| Formula | experiment | Theory | Remark | Result |
|---|---|---|---|---|
| tetragonal strontium peroxide (001)/hexagonal cadmium bromide (0001) [4H polytype] | - | r²SCAN+rVV10 with HSE06 band edges | - | barrier height for holes going from SrO2 to CdBr2 1.82 eV; barrier height for electrons going from CdBr2 to SrO2 2.64 eV |
| cubic beryllium sulfide (110)/trigonal tin diselenide (0001) | - | r²SCAN+rVV10 with HSE06 band edges | - | barrier height for holes going from BeS to SnSe2 -0.58 eV; barrier height for electrons going from SnSe2 to BeS 2.23 eV |
| tetragonal silver aluminum sulfide (101)/tetragonal silver gallium sulfide (101) | - | r²SCAN+rVV10 | not checked against measurements | barrier height for holes going from AgAlS2 to AgGaS2 -0.25 eV; barrier height for electrons going from AgGaS2 to AgAlS2 0.70 eV |
| orthorhombic BiGaO3 (001)/orthorhombic antimony trisulfide (100) | - | r²SCAN+rVV10 with HSE06 band edges | - | barrier height for holes going from BiGaO3 to Sb2S3 -1.53 eV; barrier height for electrons going from Sb2S3 to BiGaO3 -0.37 eV |
| monoclinic strontium metaniobate (010)/monoclinic Cu2SiSe3 (010) | - | r²SCAN+rVV10 with HSE06 band edges | - | barrier height for holes going from SrNb2O6 to Cu2SiSe3 -3.04 eV; barrier height for electrons going from Cu2SiSe3 to SrNb2O6 0.06 eV |
| cubic silicon (100)/cubic lead sulfide (100) | - | r²SCAN+rVV10 with HSE06 band edges | - | barrier height for holes going from Si to PbS -0.22 eV |
| orthorhombic calcium orthostannate (010)/tetragonal silver gallium selenide (101) | - | r²SCAN+rVV10 with HSE06 band edges | - | barrier height for holes going from Ca2SnO4 to AgGaSe2 -2.64 eV; barrier height for electrons going from AgGaSe2 to Ca2SnO4 0.44 eV |
| cubic rubidium telluride (110)/monoclinic hafnium trisulfide (001) | - | r²SCAN+rVV10 with HSE06 band edges | - | barrier height for holes going from Rb2Te to HfS3 1.28 eV; barrier height for electrons going from HfS3 to Rb2Te 1.86 eV |
| F-43m SiC(110) on Pca21 ZrO2(110) | the interface of ZrO2 with SiC (4H): conduction band offset = 1.6 eV (ZrO2's edge is the higher) | r²SCAN+rVV10 with HSE06 band edges | - | barrier height for holes going from SiC to ZrO2 2.45 eV; barrier height for electrons going from ZrO2 to SiC -0.83 eV |
| tetragonal copper indium sulfide (110)/cubic magnesium germanide (110) | - | r²SCAN+rVV10 with HSE06 band edges | - | barrier height for holes going from CuInS2 to Mg2Ge -1.03 eV; barrier height for electrons going from Mg2Ge to CuInS2 -0.27 eV |
| cubic argon (100)/tetragonal K2MgH4 (001) | - | r²SCAN+rVV10 with HSE06 band edges | - | barrier height for holes going from Ar to K2MgH4 -6.82 eV; barrier height for electrons going from K2MgH4 to Ar -1.01 eV |
| hexagonal aluminum nitride (10-10)/tetragonal tellurium dioxide (101) | - | r²SCAN+rVV10 with HSE06 band edges | - | barrier height for holes going from AlN to TeO2 0.39 eV; barrier height for electrons going from TeO2 to AlN 1.91 eV |